First-principles data

| Formula | Symmetry | Theory | V/N [Å³/atom] |
|---|---|---|---|
| cubic CePdBi | F$\bar{4}$3m, No. 216 | r2SCAN+rVV10 | 26.5 |
| Mn3Fe | Cmcm | r2SCAN | 13.1 |
| monoclinic RbTl$_2$TaBr$_8$ | P2/m, No. 10 | r2SCAN+rVV10 | 35.1 |
| monoclinic Na$_2$In$_2$SeS$_3$ | C2, No. 5 | r2SCAN+rVV10 | 26.5 |
| tetragonal LaPdPt$_2$ | P4/mmm, No. 123 | r2SCAN | 18.6 |
| tetragonal Pd$_9$AgSb$_2$ | P4/mmm, No. 123 | r2SCAN | 16.0 |
| cubic Ta$_6$PtSb | Pm$\bar{3}$, No. 200 | r2SCAN | 17.8 |
| rhombohedral K$_2$Eu(CO$_3$)$_2$ | R$\bar{3}$m, No. 166 | r2SCAN | 14.8 |